Within harmonic transition-state theory on optB88-vdW//rev-vdW-DF2, the decomposition of adsorbed Ru(CH3CH(CH2)CH3)Cl3 into adsorbed RuCl3 and adsorbed CH3CH(CH2)CH3 on the Al-terminated (100) surface of RuAl (remark: the same calculation in rev-vdW-DF2 missed its lab check on barriers; a bond is so stretched that an adsorbate may be little more than its pieces) is found to have a log10 of the site-normalized backward rate constant in s⁻¹ at unit coverages, 300 °C of 3.7.
[TiOF4]²⁻(aq) (distorted square pyramidal, singlet) was studied in B3LYP-D4/C-PCM with no outer waters, where its Ti–F bond length equals 1.915 Å and its Ti–O(oxido) bond length equals 1.675 Å.
Within transition-state theory on r2SCAN+rVV10, the etch step (*Si)(*SiH)2SiF + H2O(g) → (*SiH)2SiF(OH) + *SiH (H2O breaking the Si-Si back bond) on Si(110), with one H on each top Si atom (1.25 nm² cell) (remark: this method missed its lab check on barriers; a higher saddle may lie on the way) is found to have a log10(r/s⁻¹) for barrier crossing per vacant site from the gas at 1 Torr and 25 °C of -15.5, a log10(r/s⁻¹) for barrier crossing per vacant site from the gas at 1 Torr and 250 °C of -7.8, a log10(r/s⁻¹) for barrier crossing per vacant site from the gas at 1 Torr and 600 °C of -3.6, a log10 of the rate constant in s⁻¹ for reaction from the adsorbed state at 25 °C of -10.1 and a log10 of the rate constant in s⁻¹ for reaction from the adsorbed state at 250 °C of -1.2.
The reaction O-[C4H12NSi]* + MoOCl4 → O-MoCl4(O[C4H12NSi])* at a full inhibitor layer of bis(dimethylamino)dimethylsilane (bound by SiMe2(NMe2)2 + H* → SiC4H12N* + C2H7N; 2.1 per nm²), less one molecule per cell, on amorphous SiO2 with 4.1 OH/nm² (1.45 nm² cell, gas at 10 Pa) was studied in transition-state theory on HSE06-D3(BJ)//r2SCAN+rVV10 (remark: not checked against measurements; its electronic state is in doubt; one patch of a glass that a learned potential made; the adsorbed precursor is ionized, so this holds only at about one per cell; the reference layer relaxed to a lower form; the slab has a lower form; with estimated vibrations), where its log10 of the surface reaction rate constant relative to the adsorbed state, k in s⁻¹, T = 400 °C equals -6.7.
Within harmonic transition-state theory on optB88-vdW//rev-vdW-DF2, *CH3C(CH2)(CH3)NH2 + *O → *CH3C(CH)(CH3)NH2 + *OH on Ru(0001) (remark: the same calculation in rev-vdW-DF2 missed its lab check on barriers) is found to have a log10 of the site-normalized forward rate constant in s⁻¹ at unit coverages, 200 °C of -0.7, a log10 of the site-normalized forward rate constant in s⁻¹ at unit coverages, 300 °C of 1.7, a log10 of the site-normalized forward rate constant in s⁻¹ at unit coverages, 400 °C of 3.5 and a log10 of the site-normalized backward rate constant in s⁻¹ at unit coverages, 300 °C of 4.6.
Within r2SCAN ΔSCF, an O atom (neighbours Ga at 1.89 Å (which has 5 O), Ga at 2.07 Å (5 O), In at 2.09 Å (5 O), In at 2.22 Å (6 O); 3.97 Å from the defect) at an O vacancy (charge +2; the missing O was bonded to 2 In and 1 Ga; nearest metals Ga at 2.1 Å, In at 2.4 Å, In at 2.7 Å, Ga at 3.0 Å and Ga at 3.4 Å) in a-In-Ga-O (cation ratio In:Ga = 1:2) (remark: not checked against measurements; a learned potential made the glass; without the cell's charged background, about 0.2 eV higher per unit of positive charge) is found to have an O 1s XPS binding energy shift vs. the mean over O atoms in the defect-free film of 0.31 eV.
Within PBEsol, Mo at the Cu/β-Si3N4 coincidence phase boundary, (111) plane of Cu against (0001) plane of β-Si3N4 (one solute atom per 0.50 nm², matched at 9:1 surface cells, rotated by 0°, Si3N4 strained by -0.3% and -0.3%) (remark: the same calculation in r2SCAN missed its lab check; an idealized interface, with no sites tried inside the Si3N4; the conductor would break within itself first; the fracture surfaces are metastable) is found to have a Rice-Wang strengthening energy per solute atom (positive = strengthening, negative = embrittling), solute remaining on the Cu surface of 0.52 eV.
the aqueous conversion of [Hf(C6H6O7)(H2O)5]²⁺ (dodecahedral, singlet, ligand bound by 1 alcohol OH and 2 carboxyl O, protonated at carboxyl O and coordinated alcohol O) to [Hf(C6H6O7)(H2O)5]²⁺ (square antiprismatic, singlet, ligand bound by 1 alcohol O and 2 carboxyl O, protonated at carboxyl O ×2) (ligand, in any protonation state: citrate) was studied in r2SCAN-D4/SMD//B3LYP-D4 with no outer waters (remark: not checked against measurements), where its standard Gibbs free energy change at 25 °C equals -5.7 kJ/mol.
Within r2SCAN, an O atom (neighbours Zn at 2.04 Å (which has 4 O), In at 2.08 Å (5 O), Zn at 2.09 Å (4 O), In at 2.11 Å (5 O); 2.75 Å from the defect) at an O vacancy (charge 0; the missing O was bonded to 2 In and 1 Zn; nearest metals Zn at 1.7 Å, In at 1.8 Å, In at 2.2 Å, Zn at 2.7 Å and Zn at 3.1 Å) in amorphous-phase InGaZnO4 (remark: such values missed their lab check; a learned potential made the glass) is found to have a ¹⁷O quadrupole coupling C_Q (eQV_zz/h) of -2.25 MHz and a ηQ of 0.48.
Within r2SCAN+rVV10, polar orthorhombic (Pca2_1) Hf0.5Zr0.5O2, Y on 6.25% of cation sites, Ce on 3.12% of cation sites, compensating O vacancies on 1.56% of O sites (stress-free, one quasi-random Zr15Hf14Y2CeO63 cell, single domain, axis 1 the long one and 3 along the polarization as counted from fluorite) (remark: not checked against measurements) is found to have a C11 of 369 GPa, a C22 of 381 GPa, a C33 of 378 GPa, a C23 of 127 GPa, a C13 of 119 GPa and a C12 of 148 GPa.
one Ar atom on free-standing pristine graphene was studied in RPBE-D3(0) on r2SCAN+rVV10 geometries (remark: r2SCAN+rVV10 missed its lab check on the few such cases measured; bonds of the sheet break open; partly strain, at r2SCAN+rVV10's lattice constant), where its ΔE (free gas → permeation TS) equals 17.87 eV and its through-plane migration barrier (physisorbed state → TS) equals 17.95 eV.
Within HSE06 + one-dimensional multiphonon theory, the hydrogen interstitial complexed with the hydrogen interstitial (H_i–H_i) in monoclinic hafnium(IV) oxide (P21/c) (net spin 1 μB at charge -1 and 0 μB at charge -2, in a metastable form at charge -1) (remark: one charge is never the lowest (negative U); it has rearranged away from the named sites; the pair isn't bound at some charges; the carrier changes its orbital on the way; depends on where the coupling is taken; such values missed their lab check badly, and real capture can be far faster) is found to have a direct multiphonon-emission cross section for conduction-band electron capture at room temperature, q = -1 of 6.7e-21 cm², a direct multiphonon-emission cross section for conduction-band electron capture at 150 K, q = -1 of 4.4e-22 cm², a direct multiphonon-emission cross section for conduction-band electron capture at 450 K, q = -1 of 3.2e-20 cm², a Cn (300 K, direct multiphonon capture, defect charge q = -1 before capture) of 6.3e-14 cm³/s and a local Arrhenius activation energy of the electron-capture cross-section σn at about 300 K, trap charge -1 before capture of 0.10 eV.